{"compound": "amorphous InGaZnO4 (cooled at 3 K/ps)", "system": "In atom (bonded to 6 O at 2.11 to 2.39 Å), defect-free, quenched sample 7", "method": "DFT-r2SCAN", "remark": "such values missed their lab check, which had only other elements; a learned potential made the glass", "¹¹⁵In quadrupolar coupling constant C_Q [MHz]": 244, "η (EFG)": 0.26}